Simulation summary

## HfMoN2 (space group P-3m1)
TPSS results
volume: 10.9 A^3/atom

## Mn3TlO4 (space group Fm-3m)
PBE+U results
maximum site-projected spin moment: 4.200 μB